Computed values

Q: What does r2SCAN+rVV10 give for Cr(110) bonded to CaMoO4(112) (remark: this method failed a lab check: a work of adhesion's change between two substrates)?
A: The work of interfacial separation per unit area is 1.78 J/m^2, the metal–substrate work of adhesion Wa (not exceeding 2σ_metal) is 1.78 J/m^2 and the contact angle θ is 116 degrees.

Task: estimate the r2SCAN+rVV10 result for a cubic ZrN(100)/tetragonal NbTe4(110) stack.
Answer: interface separation energy 1.02 J/m^2, minimum distance across the interface d_min 2.66 Å and work function of ZrN minus that of NbTe4 -1.79 eV